DFT results

DFT-PBE run on NiFe (110) in P4/nmm, #129, 5.3 Å thick layer finished: surface energy = 2.32 J/m²
HSE06@PBE run on β-Si₃N₄ finished: computed band-gap energy = 5.72 eV; vs measured: Si3N4 (amorphous): band gap 5.0 eV (298 K)
DFT (LDA) run on CoPdNi in P3m1, #156 (remark: doubtful: it includes the strain energy of another functional's geometry) finished: E_f = 0.10 eV per atom
SevenNet-0 (machine-learned potential) run on SnGeSi₆O₁₆ in C2/m, #12 finished: E_f = -2.33 eV per atom
AM05 run on HfPdSi in Pnma, (010) surface, 5.8 Å film (remark: doubtful: it includes the strain energy of another functional's geometry) finished: surface energy = 2.61 J/m²
PW91 run on ordered TiSi₀.₅Ge₁.₅ (100) in C2, #5, 6.5 Å thick layer finished: workfunction = 4.29 eV
DFT (LDA) run on Ni, slab model of the (111) surface, thickness t ≈ 10 Å finished: density of states N(E) averaged over approximately EF ± 0.2 eV = 1.891 states/eV per atom, degree of spin polarisation around EF = -80.49 %, maximum site-projected spin moment = 0.660 Bohr magnetons
rVV10 run on B₂CTe in R3m, #160, 2D form, number of layers: 4 (remark: doubtful) finished: workfunction = 4.31 eV
r2SCAN+rVV10 run on CrWCN in Pmm2, #25, vanadium atom occupying a Cr lattice site, 25% V substitution finished: density of states N(E) averaged over approximately EF ± 0.4 eV = 0.349 states/eV per atom
DFT-PBE run on WN, (10-10) film, about 8 Å thick finished: density of states N(E) averaged over approximately EF ± 0.2 eV = 0.513 states/eV per atom
DFT-PBE run on WRuO₄ (100) in P4̄2₁m, #113, 4.8 Å thick layer (remark: doubtful: it includes the strain energy of another functional's geometry) finished: surface energy = 1.18 J/m²
optB88-vdW run on Ga₄AlP₂As₃ (112̄0) in R3m, #160, 5.9 Å thick layer finished: electron affinity (EA) = 5.03 eV